DFT results

GaN, W_Ga, charge +2, spin 1/2, about Cs symmetry, nucleus: Ga with 4 N at 1.92 to 2.03 Å, 3.27 Å from the atom with the most spin, mean of 2 alike; PBEsol on HSE06 geometries (remark: the isotropic part lacks core polarization); isotropic hyperfine parameter a(⁶⁹Ga): 55.1 MHz; anisotropic part (A∥ − a_iso)/2 of the ⁶⁹Ga hyperfine interaction: 2.57 MHz
β-Ga₂O₃ [#12], (Al_Ga–Li_Ga) defect complex, charge +1, spin 3/2, on the Ga site with 4 O at a mean 1.84 Å and the Ga site with 6 O at a mean 2.00 Å, about C1 symmetry, nucleus: Ga with 4 O at 1.82 to 1.89 Å, 3.64 Å from the atom with the most spin; DD-PBE0 on HSE06 geometries (remark: the ground state is unsure; the isotropic part lacks core polarization); isotropic hyperfine parameter a(⁶⁹Ga): -26.1 MHz; anisotropic part (A∥ − a_iso)/2 of the ⁶⁹Ga hyperfine interaction: 0.41 MHz
alpha-Al2O3 [R-3c], Ga on Al's site next to interstitial Cu, charge 0, spin 1/2, about C3 symmetry, nucleus: Ga with 3 O at 1.91 to 1.92 Å and 1 Cu at 2.10 Å, part of the defect and with the most spin; PBEsol on HSE06 geometries (remark: this charge is never the stable one; the isotropic part lacks core polarization); isotropic hyperfine parameter a(⁶⁹Ga): 5090 MHz; anisotropic part (A∥ − a_iso)/2 of the ⁶⁹Ga hyperfine interaction: 39.0 MHz
GaAs, (N_As–Sn_Ga) defect complex, charge 0, spin 1/2, about C3v symmetry, nucleus: Ga with 4 As at 2.45 to 2.47 Å, 5.95 Å from the atom with the most spin, mean of 3 alike; HSE06 (remark: the isotropic part lacks core polarization); isotropic hyperfine parameter a(⁶⁹Ga): 31.5 MHz; anisotropic part (A∥ − a_iso)/2 of the ⁶⁹Ga hyperfine interaction: 1.02 MHz